First-principles data

ZrSiO4 (I41/amd), Bi on Si's site by DD-RSH-CAM -> minimum Bi–O interatomic distance in charge state +1 1.90 Å, displacement of Bi from the lattice site in charge state +1 0.03 Å, minimum Bi–O interatomic distance in charge state 0 2.00 Å, displacement of Bi from the lattice site in charge state 0 0.42 Å, minimum Bi–O interatomic distance in charge state -1 2.07 Å, displacement of Bi from the lattice site in charge state -1 0.55 Å
ceria (cerium(IV) oxide) (Fm-3m), Bi at the Ce position by r2SCAN -> minimum Bi–O interatomic distance in charge state +1 2.27 Å, displacement of Bi from the lattice site in charge state +1 0.01 Å